DFT results

| crystal | system | functional | magnitude of the imaginary vibrational frequency [cm-1] | internuclear distance R(Mo–H) of the additional bond between the two reactant fragments [Å] | Mo-H Mayer bond order (extra bond between the reactants) | Σq_Hirshfeld (atoms of reactant 1) [e] |
|---|---|---|---|---|---|---|
| transition state of the gas-phase addition Mo((CH3)3CN)2Cl2 + NH3 → Mo((CH3)3CNH)((CH3)3CN)(NH2)Cl2 | singlet reaction channel | ωB97X-D3(BJ) | 1511 | 2.09 | 0.15 | 0.10 |